monoclinic H4LiNa3Se4 [P2, No. 3] by r2SCAN meta-GGA -> m_e* 0.39 mₑ
orthorhombic Cd2S4SeZn3 [Imm2, No. 44], (100) surface plane, 5.9 Å thin film by r²SCAN+rVV10 -> VBM depth below vacuum 5.98 eV
trigonal ordered ZnSe0.5Te0.5 [P3m1, No. 156] by HSE06 hybrid DFT -> a-axis lattice constant 4.186 Å, cell parameter along the c axis 6.872 Å
orthorhombic Ga4SSb2Sn [Fmm2, No. 42] by DFT (PBEsol) -> arithmetic mean of the Voigt and Reuss shear moduli 26.23 GPa, aggregate Young's modulus Y (VRH) 66.55 GPa, ω_max(Γ) of the simulation cell 246.5 1/cm, Poisson's ratio (Voigt–Reuss–Hill average) 0.269, longitudinal wave speed c_L in a polycrystal 3.979 km/s, S-wave velocity of the polycrystalline material 2.238 km/s
rhombohedral Ge2Sc3 [R-3, No. 148], point defect Vac_Sc^× (13-fold site), supercell size: 30 atoms, chemical potential limit: Sc-rich by DFT (PBEsol) -> E_f 2.77 eV
rhombohedral CuLiNb2Se6 [R3, No. 146] by DFT (PBEsol) -> ΔH_f -0.64 eV/atom
S6TaZr2, point defect Vac_Zr^× in a sheet, 27-atom simulation cell, with respect to the elemental phases by PET-MAD-S 1.6 (machine-learned potential) -> E_f 6.61 eV
Ge5S6 [C2/m] by PET-OMat-S (machine-learned potential) -> arithmetic mean of the Voigt and Reuss shear moduli 27.08 GPa, aggregate Young's modulus Y (VRH) 64.93 GPa, ω_max(Γ) of the simulation cell 245.1 1/cm, Poisson's ratio (Voigt–Reuss–Hill average) 0.199, longitudinal wave speed c_L in a polycrystal 4.209 km/s, S-wave velocity of the polycrystalline material 2.580 km/s
Ca2RhNi3Sb4 [C222], Pd substituting for Ni (4-fold site), 1 in 9 by HSE06 hybrid DFT -> DOS near E_F (about ±0.4 eV) 0.416 states/eV per atom
trigonal AgPt2 [P-3m1, No. 164], (11-20) surface plane, 12.4 Å thin film by r2SCAN meta-GGA -> mean nearest-neighbour (NN) spacing 2.701 Å, slab thickness d between the centres of the outermost atoms 11.41 Å, min. internuclear distance 2.640 Å
CdGePAs [I212121] by r2SCAN meta-GGA -> cell volume per atom 23.8 A^3/atom
monoclinic CoTa [P2_1/m, No. 11] by HSE06 hybrid DFT -> DOS near E_F (about ±0.4 eV) 0.329 states/eV per atom
monoclinic Cd3Mg2STe4 [Cm, No. 8], (010) surface plane, 6.7 Å thin film by r2SCAN meta-GGA -> VBM depth below vacuum 5.75 eV
cubic Al16Rh7Ti6 [Fm-3m, No. 225], point defect Al_Rh^× (site 1 of 2), 29-atom simulation cell, with respect to the elemental phases by PET-MAD-S 1.6 (machine-learned potential) -> E_f 2.94 eV
orthorhombic Ag2Te3 [Immm, No. 71], (010) surface plane, 8.7 Å thin film by HISS -> DOS near E_F (about ±0.2 eV) 0.227 states/eV per atom
TaCoNiSi3 [R3m] by r²SCAN+rVV10 (remark: doubtful: the average over energy may be far from the value at the Fermi level itself, and can even change the other way) -> DOS near E_F (about ±0.4 eV) 0.208 states/eV per atom
tetragonal Al2GeTe [I-42d, No. 122], (110) surface plane, 10.5 Å thin film by r2SCAN meta-GGA -> VBM depth below vacuum 5.03 eV
monoclinic In2Na2S6Si [Cc, No. 9] by HSE06 hybrid DFT -> a-axis lattice constant 12.05 Å, unit-cell edge length b 7.957 Å, cell parameter along the c axis 12.36 Å
PdCu2Sn4 [R-3m], (10-11) surface, 11.0 Å film by r2SCAN meta-GGA -> vacuum work function 4.39 eV
rhombohedral CuSr [R-3m, No. 166] by HSE06 hybrid DFT -> DOS near E_F (about ±0.2 eV) 0.479 states/eV per atom
trigonal Li2Se2Sr [P-3m1, No. 164], point defect Vac_Se^×, 30-atom simulation cell, with respect to the elemental phases by vdW-DF2 (remark: doubtful: it includes the strain energy of another functional's geometry) -> E_f 5.22 eV
NiCu3 [P4/mmm], (110) surface, 8.8 Å film by r²SCAN+rVV10 -> E_surf 2.29 J/m^2
monoclinic Hg4Te7Zn3 [Cm, No. 8], point defect In_Hg (site 4 of 4), site fraction 1/12 by r²SCAN+D3(BJ) (remark: doubtful) -> substitutional energy 0.07 eV
tetragonal Ge2Pd7Sn [I4/mmm, No. 139], (100) surface plane, 4.0 Å thin film by rev-vdW-DF2 (remark: doubtful) -> DOS near E_F (about ±0.2 eV) 0.477 states/eV per atom
rhombohedral InSSbSn [R3m, No. 160] by DFT (PBEsol) (remark: without LO-TO splitting) -> highest Γ-point phonon frequency 244 1/cm
monoclinic Bi2O2S [C2/c, No. 15], point defect Pb_Bi, site fraction 1/16 by HSE06 hybrid DFT -> calculated maximum gap around the Fermi energy 1.452 eV, calculated energy gap between occupied and unoccupied states 0.398 eV, maximum local spin moment 0.301 μ_B
tetragonal Ba3N2OZn [P4/mmm, No. 123], (110) surface plane, 5.7 Å thin film by HISS -> VBM depth below vacuum 2.80 eV
monoclinic AgGaTe2 [P2_1/c, No. 14], (100) surface plane, 7.6 Å thin film by HSE06 hybrid DFT -> mean nearest-neighbour (NN) spacing 2.633 Å, slab thickness d between the centres of the outermost atoms 5.224 Å, min. internuclear distance 2.617 Å
AlC2Zr3 MAX phase, point defect Se_C, site fraction 1/12 by r2SCAN meta-GGA -> DOS near E_F (about ±0.4 eV) 0.290 states/eV per atom
Cs2AgIrCl6 [Fm-3m], (110) surface, 10.7 Å film by HSE06 hybrid DFT -> calculated smallest direct gap 1.595 eV
WP2 [Cmc21], Ag substituting for W, 12.5% Ag by optB88-vdW -> DOS near E_F (about ±0.4 eV) 0.282 states/eV per atom
rhombohedral Ca3ClN7Ta3W [R3m, No. 160], two widely spaced dopants by HISS -> DOS near E_F (about ±0.4 eV) 0.173 states/eV per atom